First-principles data

LAK gives a stack of monoclinic HfO2(010) between TiN(001) electrodes with 3.7 more O per nm² (remark: one small model of the interface) a ΔN$_{Bader}$/A of the electrode (positive for electrons gained) of -4.47 per nm².
transition-state theory on r2SCAN+rVV10 predicts that HfCl4 adsorbed on a full inhibitor layer of acetic acid (bound by AcOH + NH2* → C2H3O2* + NH3; 4.3 per nm²) on a-Si$_3$N$_4$ with an areal density of 4.3 per nm² for NH$_2$ and 4.3 per nm² for NH (1.16 nm² supercell) (remark: not checked against measurements; one patch of a glass that a learned potential made; the slab has a lower form; with estimated vibrations) has an activation energy of non-dissociative desorption at 250 °C (Arrhenius) of 1.83 eV, a log10(A$_{des}$ / s⁻¹) for molecular desorption at 250 °C of 18.0, a log10 of the first-order rate constant for molecular desorption in s⁻¹ at 150 °C of -3.9, a log10 of the first-order rate constant for molecular desorption in s⁻¹ at 250 °C of 0.3 and a log10 of the first-order rate constant for molecular desorption in s⁻¹ at 350 °C of 3.1.
HSE06 on r2SCAN geometries predicts that an O atom (bonded to 3 Ga; 2.77 Å from the defect) at interstitial H (charge -1; as H on metal; nearest metals Ga at 1.5 Å, Ga at 3.0 Å, Ga at 3.1 Å, Ga at 3.1 Å and Ga at 3.2 Å) in amorphous form of Ga$_2$O$_3$ (remark: such values missed their lab check; a learned potential made the glass; usually not the lowest form at this charge) has an oxygen-17 quadrupolar coupling C_Q of 4.87 MHz.
RPBE//rev-vdW-DF2 gives atomic N adsorbed on Si-terminated C54-TiSi2(111) (remark: the same calculation in rev-vdW-DF2 missed its lab check) a formation energy ΔE$_f$ with respect to gaseous NH$_3$ and H$_2$ of 0.11 eV.
transition-state theory on optB88-vdW//r2SCAN+rVV10 predicts that tricarbonyl(trimethylenemethane)ruthenium adsorbed on a full inhibitor layer of aniline (bound by aniline → C6H6N* + ½ H2; 4.5 per nm²), less one molecule per cell, on bare TiN(100) (1.78 nm² cell, gas at 10 Pa) (remark: not checked against measurements; with estimated vibrations) has a common logarithm of the fraction of sites occupied by the intact molecule at equilibrium at 250 °C, disregarding reactions of -9.6.
r2SCAN-D4//PBE0-D3(BJ) predicts that the gas-phase reaction WHF5 → WF4 + HF (remark: not checked against measurements) has a heat of reaction at 298 K (ΔH, negative if exothermic) of 140.2 kJ mol⁻¹.
ωB97M-V//ωB97X-D3(BJ) predicts that P(OH)$_3$⁺ → OH⁺ + P(OH)$_2$ (gas phase) (remark: not checked against measurements) has a 0 K dissociation energy of 8.60 eV.
ωB97M-V//ωB97X-D3(BJ) predicts that gaseous RuH2F2 (name: difluorodihydridoruthenium) has an energy of the rearranged cation relative to the cation at the neutral geometry of -1.96 eV and an energy change on structural relaxation of the anion after vertical electron attachment of -0.53 eV.
ωB97M-V/C-PCM//B3LYP-D4 predicts that the aqueous oxidation of the Si-Si bond of Si(OH)3-SiH3 (a cluster model of silicon) by H2O2 (1 further explicit water, etchant at 1 mol/L, multistep oxidation) (remark: this method missed its lab check) has a ΔG(separated reactants → reactant complex) at 25 °C of 22.0 kJ mol⁻¹, a first transition-state Gibbs energy referenced to infinitely separated reactants (silicon–oxygen bond formation and 2 hydrogen transfers, 25 °C) of 111.7 kJ mol⁻¹, a ΔG$_{IM}$ relative to the sum of the isolated reactants (adduct intermediate, T = 25 °C) of 56.7 kJ mol⁻¹, a relative Gibbs energy of TS2 at 25 °C (forming Si-O, breaking Si-Si and O-O, transferring H, separated reactants = 0) of 95.1 kJ mol⁻¹ and a Gibbs free energy of the product complex relative to the separated reactants at 25 °C of -533.9 kJ mol⁻¹.
HSE06 gives an interstitial iron atom (Fe$_\text{i}$) in alpha-quartz silica (spin magnetic moments of 4 and 3 μB in charge states +2 and +1, respectively) a (2+/1+) CTL above the VBM of 3.70 eV and a (2+/1+) CTL below the CBM of 4.12 eV.
PBE0-D3(BJ)//ωB97X-D3(BJ) gives the gas-phase reaction MoH2Cp2 + Si(OH)(NH2)3 → MoH(OSi(NH2)3)Cp2 + H2 (second reactant: a molecular model of a silanol on nitride; surface modeled: silicon nitride) (remark: not checked against measurements) an enthalpy of the singlet transition state relative to the separated reactants at 298 K of 195.0 kJ mol⁻¹.
RPBE on r2SCAN+rVV10 geometries gives one Mo atom on free-standing pristine monolayer h-BN (remark: the same calculation in r2SCAN+rVV10 missed its lab check) an adsorption energy at the most stable site, relative to the isolated atom (positive = bound) of -0.13 eV and a transition-state energy relative to the isolated atom, for passage through the sheet of 5.06 eV.